Calculated properties

r²SCAN+rVV10 predicts that a surface Hf atom (bonded to 6 O, and to N of the adsorbate; 1.7 Å below the adsorbate-free surface's top heavy atom; one of 2 alike) beside intact adsorbed Hf(NEtMe)4 on (-111)-oriented monoclinic HfO2 after surface hydroxylation (2.3 × 10¹⁴ terminal and 2.3 × 10¹⁴ bridging OH groups/cm²) (coverage 0.76 per nm²) has a minimum bond distance r_min(Hf–O) of 2.08 angstrom, a maximum bond distance r_max(Hf–O) of 2.28 angstrom and a distance from surface Hf to the bonded N atom of the adsorbate of 2.38 angstrom.